We ran binary-encounter-Bethe (BEB) theory on Hartree-Fock orbitals with an ωB97M-V threshold on gaseous ZrMe3 (name: trimethylzirconium) (remark: not checked against measurements; Hartree-Fock's electronic state may differ from DFT's) and found that its total EI cross section (8 eV) is 0.329 Å², its total EI cross section (10 eV) is 0.731 Å², its total EI cross section (12 eV) is 1.61 Å², its total EI cross section (15 eV) is 3.26 Å², its total EI cross section (20 eV) is 6.78 Å² and its total EI cross section (30 eV) is 11.1 Å².
When gaseous La(iPr-fmd) (name: (N,N'-diisopropylformamidinato)lanthanum) is calculated with binary-encounter-Bethe (BEB) theory on Hartree-Fock orbitals with an ωB97M-V threshold (remark: not checked against measurements; Hartree-Fock's electronic state may differ from DFT's; a ground state's spin is unsure), the total EI cross section (8 eV) is 5.62 Å², the total EI cross section (10 eV) is 7.65 Å², the total EI cross section (12 eV) is 9.16 Å², the total EI cross section (15 eV) is 11.5 Å², the total EI cross section (20 eV) is 16.4 Å² and the total EI cross section (30 eV) is 23.2 Å².
When gaseous HfCp(NH2)2 (name: diamido(cyclopentadienyl)hafnium) is calculated with binary-encounter-Bethe (BEB) theory on Hartree-Fock orbitals with an ωB97M-V threshold (remark: not checked against measurements; Hartree-Fock's electronic state may differ from DFT's), the total EI cross section (8 eV) is 0.649 Å², the total EI cross section (10 eV) is 1.39 Å², the total EI cross section (12 eV) is 2.88 Å², the total EI cross section (15 eV) is 5.05 Å², the total EI cross section (20 eV) is 9.30 Å² and the total EI cross section (30 eV) is 15.3 Å².
When gaseous Al(NMe2)3 (name: tris(dimethylamido)aluminium) is calculated with binary-encounter-Bethe (BEB) theory on Hartree-Fock orbitals with an ωB97M-V threshold (remark: not checked against measurements), the total EI cross section (8 eV) is 0.0306 Å², the total EI cross section (10 eV) is 0.887 Å², the total EI cross section (12 eV) is 1.92 Å², the total EI cross section (15 eV) is 4.01 Å², the total EI cross section (20 eV) is 9.46 Å² and the total EI cross section (30 eV) is 17.8 Å².
We ran binary-encounter-Bethe (BEB) theory on Hartree-Fock orbitals with an ωB97M-V threshold on gaseous RhCp(CO)(NCMe) (name: (acetonitrile)(carbonyl)(cyclopentadienyl)rhodium) (remark: not checked against measurements; Hartree-Fock's electronic state may differ from DFT's) and found that its total EI cross section (8 eV) is 0.559 Å², its total EI cross section (10 eV) is 1.41 Å², its total EI cross section (12 eV) is 2.77 Å², its total EI cross section (15 eV) is 5.00 Å², its total EI cross section (20 eV) is 9.72 Å² and its total EI cross section (30 eV) is 17.4 Å².
When gaseous InMe(SiH3) (name: methyl(silyl)indium) is calculated with binary-encounter-Bethe (BEB) theory on Hartree-Fock orbitals with an ωB97M-V threshold (remark: not checked against measurements), the total EI cross section (8 eV) is 0.296 Å², the total EI cross section (10 eV) is 0.876 Å², the total EI cross section (12 eV) is 1.62 Å², the total EI cross section (15 eV) is 3.14 Å², the total EI cross section (20 eV) is 5.97 Å² and the total EI cross section (30 eV) is 9.45 Å².
When gaseous ZnH(NMe2) (name: (dimethylamido)hydridozinc) is calculated with binary-encounter-Bethe (BEB) theory on Hartree-Fock orbitals with an ωB97M-V threshold (remark: not checked against measurements), the total EI cross section (8 eV) is 0.0503 Å², the total EI cross section (10 eV) is 0.457 Å², the total EI cross section (12 eV) is 0.885 Å², the total EI cross section (15 eV) is 1.94 Å², the total EI cross section (20 eV) is 4.20 Å² and the total EI cross section (30 eV) is 7.57 Å².
We ran binary-encounter-Bethe (BEB) theory on Hartree-Fock orbitals with an ωB97M-V threshold on gaseous AlH(SiH3) (name: hydrido(silyl)aluminium) (remark: not checked against measurements) and found that its total EI cross section (8 eV) is 0.186 Å², its total EI cross section (10 eV) is 0.701 Å², its total EI cross section (12 eV) is 1.43 Å², its total EI cross section (15 eV) is 2.88 Å², its total EI cross section (20 eV) is 5.23 Å² and its total EI cross section (30 eV) is 7.87 Å².
We ran binary-encounter-Bethe (BEB) theory on Hartree-Fock orbitals with an ωB97M-V threshold on gaseous Ga(EtCp)Me2 (name: (ethylcyclopentadienyl)dimethylgallium) (remark: not checked against measurements) and found that its total EI cross section (8 eV) is 0.00280 Å², its total EI cross section (10 eV) is 0.775 Å², its total EI cross section (12 eV) is 1.78 Å², its total EI cross section (15 eV) is 3.86 Å², its total EI cross section (20 eV) is 9.23 Å² and its total EI cross section (30 eV) is 17.1 Å².
We ran binary-encounter-Bethe (BEB) theory on Hartree-Fock orbitals with an ωB97M-V threshold on gaseous Mn(O2CH) (name: (formato)manganese) (remark: not checked against measurements; Hartree-Fock's electronic state may differ from DFT's) and found that its total EI cross section (8 eV) is 0.115 Å², its total EI cross section (10 eV) is 0.524 Å², its total EI cross section (12 eV) is 0.866 Å², its total EI cross section (15 eV) is 1.54 Å², its total EI cross section (20 eV) is 2.82 Å² and its total EI cross section (30 eV) is 4.98 Å².
When gaseous Mo(NtBu)2Br (name: bromobis(tert-butylimido)molybdenum) is calculated with binary-encounter-Bethe (BEB) theory on Hartree-Fock orbitals with an ωB97M-V threshold (remark: not checked against measurements; Hartree-Fock's electronic state may differ from DFT's), the total EI cross section (8 eV) is 0.0483 Å², the total EI cross section (10 eV) is 0.492 Å², the total EI cross section (12 eV) is 1.46 Å², the total EI cross section (15 eV) is 4.32 Å², the total EI cross section (20 eV) is 11.3 Å² and the total EI cross section (30 eV) is 21.7 Å².
We ran binary-encounter-Bethe (BEB) theory on Hartree-Fock orbitals with an ωB97M-V threshold on gaseous Ru(CO)(PH3) (name: carbonyl(phosphine)ruthenium) (remark: not checked against measurements; Hartree-Fock's electronic state may differ from DFT's; a ground state's spin is unsure) and found that its total EI cross section (8 eV) is 0.139 Å², its total EI cross section (10 eV) is 0.844 Å², its total EI cross section (12 eV) is 1.83 Å², its total EI cross section (15 eV) is 3.42 Å², its total EI cross section (20 eV) is 6.32 Å² and its total EI cross section (30 eV) is 10.3 Å².
We ran binary-encounter-Bethe (BEB) theory on Hartree-Fock orbitals with an ωB97M-V threshold on gaseous Co(allyl)(CO)2 (name: (allyl)dicarbonylcobalt) (remark: not checked against measurements; its ionization threshold is unsure; Hartree-Fock's electronic state may differ from DFT's) and found that its total EI cross section (8 eV) is 0.301 Å², its total EI cross section (10 eV) is 0.825 Å², its total EI cross section (12 eV) is 1.35 Å², its total EI cross section (15 eV) is 2.45 Å², its total EI cross section (20 eV) is 4.92 Å² and its total EI cross section (30 eV) is 9.57 Å².
We ran binary-encounter-Bethe (BEB) theory on Hartree-Fock orbitals with an ωB97M-V threshold on gaseous BaI (name: barium monoiodide) (remark: not checked against measurements; too low, as an outer core shell is left out) and found that its total EI cross section (8 eV) is 3.23 Å², its total EI cross section (10 eV) is 4.78 Å², its total EI cross section (12 eV) is 6.91 Å², its total EI cross section (15 eV) is 9.25 Å², its total EI cross section (20 eV) is 11.4 Å² and its total EI cross section (30 eV) is 12.9 Å².
We ran binary-encounter-Bethe (BEB) theory on Hartree-Fock orbitals with an ωB97M-V threshold on gaseous V(OiPr)2 (name: diisopropoxovanadium) (remark: not checked against measurements; Hartree-Fock's electronic state may differ from DFT's) and found that its total EI cross section (8 eV) is 0.0682 Å², its total EI cross section (10 eV) is 0.224 Å², its total EI cross section (12 eV) is 0.558 Å², its total EI cross section (15 eV) is 2.20 Å², its total EI cross section (20 eV) is 6.82 Å² and its total EI cross section (30 eV) is 14.0 Å².
When gaseous LaH (name: lanthanum monohydride) is calculated with binary-encounter-Bethe (BEB) theory on Hartree-Fock orbitals with an ωB97M-V threshold (remark: not checked against measurements; its ionization threshold is unsure; Hartree-Fock's electronic state may differ from DFT's; spin-contaminated), the total EI cross section (8 eV) is 2.54 Å², the total EI cross section (10 eV) is 4.15 Å², the total EI cross section (12 eV) is 5.64 Å², the total EI cross section (15 eV) is 7.20 Å², the total EI cross section (20 eV) is 8.60 Å² and the total EI cross section (30 eV) is 9.44 Å².
When gaseous Mo(CO)4(PMe3) (name: tetracarbonyl(trimethylphosphine)molybdenum) is calculated with binary-encounter-Bethe (BEB) theory on Hartree-Fock orbitals with an ωB97M-V threshold (remark: not checked against measurements; Hartree-Fock's electronic state may differ from DFT's), the total EI cross section (8 eV) is 0.304 Å², the total EI cross section (10 eV) is 1.52 Å², the total EI cross section (12 eV) is 2.78 Å², the total EI cross section (15 eV) is 4.71 Å², the total EI cross section (20 eV) is 9.57 Å² and the total EI cross section (30 eV) is 18.2 Å².
We ran binary-encounter-Bethe (BEB) theory on Hartree-Fock orbitals with an ωB97M-V threshold on gaseous CoCp(OH2) (name: aqua(cyclopentadienyl)cobalt) (remark: not checked against measurements; Hartree-Fock's electronic state may differ from DFT's) and found that its total EI cross section (8 eV) is 0.468 Å², its total EI cross section (10 eV) is 1.35 Å², its total EI cross section (12 eV) is 2.23 Å², its total EI cross section (15 eV) is 3.79 Å², its total EI cross section (20 eV) is 6.83 Å² and its total EI cross section (30 eV) is 11.7 Å².
When gaseous Al(NMe3) (name: (trimethylamine)aluminium) is calculated with binary-encounter-Bethe (BEB) theory on Hartree-Fock orbitals with an ωB97M-V threshold (remark: not checked against measurements), the total EI cross section (8 eV) is 3.23 Å², the total EI cross section (10 eV) is 4.82 Å², the total EI cross section (12 eV) is 6.06 Å², the total EI cross section (15 eV) is 7.50 Å², the total EI cross section (20 eV) is 10.1 Å² and the total EI cross section (30 eV) is 13.6 Å².
We ran binary-encounter-Bethe (BEB) theory on Hartree-Fock orbitals with an ωB97M-V threshold on gaseous Mo(CO)3(PMe3) (name: tricarbonyl(trimethylphosphine)molybdenum) (remark: not checked against measurements; Hartree-Fock's electronic state may differ from DFT's) and found that its total EI cross section (8 eV) is 0.179 Å², its total EI cross section (10 eV) is 1.34 Å², its total EI cross section (12 eV) is 2.56 Å², its total EI cross section (15 eV) is 4.45 Å², its total EI cross section (20 eV) is 9.23 Å² and its total EI cross section (30 eV) is 17.1 Å².
We ran binary-encounter-Bethe (BEB) theory on Hartree-Fock orbitals with an ωB97M-V threshold on gaseous SiCl3(NH3) (name: amminetrichlorosilicon) (remark: not checked against measurements) and found that its total EI cross section (8 eV) is 0.0304 Å², its total EI cross section (10 eV) is 0.320 Å², its total EI cross section (12 eV) is 0.595 Å², its total EI cross section (15 eV) is 2.25 Å², its total EI cross section (20 eV) is 5.84 Å² and its total EI cross section (30 eV) is 10.8 Å².
We ran binary-encounter-Bethe (BEB) theory on Hartree-Fock orbitals with an ωB97M-V threshold on gaseous P(SH)2 (name: bis(sulfanyl)phosphorus) (remark: not checked against measurements) and found that its total EI cross section (8 eV) is 0.0938 Å², its total EI cross section (10 eV) is 0.454 Å², its total EI cross section (12 eV) is 1.20 Å², its total EI cross section (15 eV) is 2.88 Å², its total EI cross section (20 eV) is 5.73 Å² and its total EI cross section (30 eV) is 9.19 Å².
We ran binary-encounter-Bethe (BEB) theory on Hartree-Fock orbitals with an ωB97M-V threshold on gaseous MoCp2Me (name: bis(cyclopentadienyl)(methyl)molybdenum) (remark: not checked against measurements; Hartree-Fock's electronic state may differ from DFT's) and found that its total EI cross section (8 eV) is 0.393 Å², its total EI cross section (10 eV) is 1.35 Å², its total EI cross section (12 eV) is 3.38 Å², its total EI cross section (15 eV) is 6.44 Å², its total EI cross section (20 eV) is 12.7 Å² and its total EI cross section (30 eV) is 21.7 Å².
We ran binary-encounter-Bethe (BEB) theory on Hartree-Fock orbitals with an ωB97M-V threshold on gaseous Zn(NHMe) (name: (methylamido)zinc) (remark: not checked against measurements; its ionization threshold is unsure) and found that its total EI cross section (8 eV) is 0.0259 Å², its total EI cross section (10 eV) is 0.460 Å², its total EI cross section (12 eV) is 1.03 Å², its total EI cross section (15 eV) is 1.95 Å², its total EI cross section (20 eV) is 3.65 Å² and its total EI cross section (30 eV) is 6.04 Å².
We ran binary-encounter-Bethe (BEB) theory on Hartree-Fock orbitals with an ωB97M-V threshold on gaseous Zr(NEt2) (name: (diethylamido)zirconium) (remark: not checked against measurements; Hartree-Fock's electronic state may differ from DFT's; a ground state's spin is unsure) and found that its total EI cross section (8 eV) is 1.67 Å², its total EI cross section (10 eV) is 3.12 Å², its total EI cross section (12 eV) is 4.47 Å², its total EI cross section (15 eV) is 6.38 Å², its total EI cross section (20 eV) is 9.99 Å² and its total EI cross section (30 eV) is 14.8 Å².
We ran binary-encounter-Bethe (BEB) theory on Hartree-Fock orbitals with an ωB97M-V threshold on gaseous Zn(MeCp)2 (name: bis(methylcyclopentadienyl)zinc) (remark: not checked against measurements) and found that its total EI cross section (8 eV) is 0.146 Å², its total EI cross section (10 eV) is 1.44 Å², its total EI cross section (12 eV) is 3.03 Å², its total EI cross section (15 eV) is 5.59 Å², its total EI cross section (20 eV) is 11.5 Å² and its total EI cross section (30 eV) is 20.4 Å².
When gaseous ZrCpBr2 (name: dibromo(cyclopentadienyl)zirconium) is calculated with binary-encounter-Bethe (BEB) theory on Hartree-Fock orbitals with an ωB97M-V threshold (remark: not checked against measurements; Hartree-Fock's electronic state may differ from DFT's), the total EI cross section (8 eV) is 0.161 Å², the total EI cross section (10 eV) is 0.496 Å², the total EI cross section (12 eV) is 1.70 Å², the total EI cross section (15 eV) is 4.95 Å², the total EI cross section (20 eV) is 10.1 Å² and the total EI cross section (30 eV) is 16.7 Å².
We ran binary-encounter-Bethe (BEB) theory on Hartree-Fock orbitals with an ωB97M-V threshold on gaseous W(PF3)2 (name: bis(trifluorophosphine)tungsten) (remark: not checked against measurements; Hartree-Fock's electronic state may differ from DFT's) and found that its total EI cross section (8 eV) is 0.0407 Å², its total EI cross section (10 eV) is 0.618 Å², its total EI cross section (12 eV) is 1.60 Å², its total EI cross section (15 eV) is 2.92 Å², its total EI cross section (20 eV) is 5.05 Å² and its total EI cross section (30 eV) is 9.56 Å².
When gaseous Ni(CO)2(py) (name: dicarbonyl(pyridine)nickel) is calculated with binary-encounter-Bethe (BEB) theory on Hartree-Fock orbitals with an ωB97M-V threshold (remark: not checked against measurements; its ionization threshold is unsure; Hartree-Fock's electronic state may differ from DFT's), the total EI cross section (8 eV) is 0.144 Å², the total EI cross section (10 eV) is 0.366 Å², the total EI cross section (12 eV) is 0.956 Å², the total EI cross section (15 eV) is 2.14 Å², the total EI cross section (20 eV) is 5.14 Å² and the total EI cross section (30 eV) is 11.0 Å².
We ran binary-encounter-Bethe (BEB) theory on Hartree-Fock orbitals with an ωB97M-V threshold on gaseous HfCpH2 (name: (cyclopentadienyl)dihydridohafnium) (remark: not checked against measurements; Hartree-Fock's electronic state may differ from DFT's) and found that its total EI cross section (8 eV) is 0.275 Å², its total EI cross section (10 eV) is 0.723 Å², its total EI cross section (12 eV) is 2.01 Å², its total EI cross section (15 eV) is 4.06 Å², its total EI cross section (20 eV) is 7.56 Å² and its total EI cross section (30 eV) is 12.3 Å².
We ran binary-encounter-Bethe (BEB) theory on Hartree-Fock orbitals with an ωB97M-V threshold on gaseous Co(CO)(NO)(OH2) (name: aqua(carbonyl)(nitrosyl)cobalt) (remark: not checked against measurements; its ionization threshold is unsure; Hartree-Fock's electronic state may differ from DFT's; spin-contaminated) and found that its total EI cross section (8 eV) is 0.0977 Å², its total EI cross section (10 eV) is 0.382 Å², its total EI cross section (12 eV) is 0.726 Å², its total EI cross section (15 eV) is 1.42 Å², its total EI cross section (20 eV) is 2.88 Å² and its total EI cross section (30 eV) is 5.96 Å².
When gaseous HfCpCl (name: chloro(cyclopentadienyl)hafnium) is calculated with binary-encounter-Bethe (BEB) theory on Hartree-Fock orbitals with an ωB97M-V threshold (remark: not checked against measurements; Hartree-Fock's electronic state may differ from DFT's; a ground state's spin is unsure; spin-contaminated), the total EI cross section (8 eV) is 0.487 Å², the total EI cross section (10 eV) is 1.35 Å², the total EI cross section (12 eV) is 2.60 Å², the total EI cross section (15 eV) is 4.93 Å², the total EI cross section (20 eV) is 8.93 Å² and the total EI cross section (30 eV) is 14.3 Å².